Calculated properties

beta-Si3N4 (0001) with 6.0 OH and 6.0 NH groups per nm², reaction OH* + EtOH → OEt* + H2O (EtOH = ethanol), 1.50 nm² surface unit cell, gas-phase pressure of 10 Pa by transition-state theory on HSE06-D3(BJ)//r2SCAN+rVV10 (remark: r2SCAN+rVV10 missed its lab check on sticking probabilities; the slab has a lower form) => E_a(from adsorbed state, 250 °C) in the Arrhenius rate law 2.14 eV, common logarithm of the forward reaction rate coefficient (per second, from the adsorbed state) at 250 °C -8.6, log10 of the reverse rate constant in s⁻¹ at 250 °C -6.3, log10 of the reaction probability at 250 °C -19.2